DFT results

At the rev-vdW-DF2 level, the elementary step CF3C(O)CC(CF3)O* → CF2C(O)CC(CF3)O* + F* on the Al/Cu-terminated η2-CuAl(001) surface, with cell axes ordered b < c < a shows a transition-state C–F bond length for the bond being broken of 1.54 Å, an absolute value of the transition-state imaginary frequency, frozen slab of 207 cm⁻¹, a net Bader charge of the adsorbate at the transition state of -2.25 e and a ΔE_ZPE‡ for the forward reaction of -0.06 eV.